Task: estimate the r²SCAN+rVV10 result for co-substituted layered hexagonal AlN (no buckling allowed) with Si at a cation fraction of 8.33% and C at an anion fraction of 8.33% (stress-free, one quasi-random Al44Si4C4N44 cell).
Answer: CN_eff(C) 4.6 and mean bond length at C sites 1.929 Å

Task: estimate the r²SCAN+rVV10 result for cubic (B1) AlN with 2.08% cation-site Hf and 2.08% anion-site C substitution (stress-free, one quasi-random Al47HfCN47 cell).
Answer: CN_eff(C) 5.9 and mean bond length at C sites 2.030 Å